Computed values

ordered WS0.5Te1.5 (P-3m1, no. 164), Ta_W (next to 6 Te), 1 out of 12 / HSE06 / theoretical energy separation between the highest filled and lowest empty states 0.000 eV
CuZr6As2(10-10) (P-62m, no. 189), 6.4 Å thick film / r2SCAN / theoretical energy gap 0.0 eV
SnRu (Pm-3m, no. 221) / r2SCAN / lattice constant a 3.207 Å
Cu4Ge2SeSTe4 (Cm, no. 8) / optPBE-vdW (remark: doubtful: it includes the strain energy of another functional's geometry) / energy relative to the composition-weighted average of Cu2GeSeTe2 and Cu2GeSTe2 in their Imm2 forms 1.192 meV/atom